PBE+D3(BJ) predicts that SnSSe in C2/m (remark: doubtful) has a hole effective mass (harmonic mean over directions) of 0.879 m_0.
HSE06 hybrid DFT predicts that 3R-MoS2 in R3m has a calculated energy gap of 1.33 eV.